SrBi2HfSO5 [P1] was studied in SCAN (remark: doubtful: it includes the strain energy of another functional's geometry), where its ΔH_mix relative to SrBi2HfO6 (R3) and SrBi2HfS6 (R3) equals -13.94 meV/atom.